Crystal & Symmetry & Case & Functional & Mobility of electrons from a full-matrix-element calculation [cm²/Vs] \\
\hline
monoclinic Mg$_2$ZnS$_3$ & Cc, monoclinic & carriers: electrons & full matrix elements in PBEsol, on HSE06's bands & 270 \\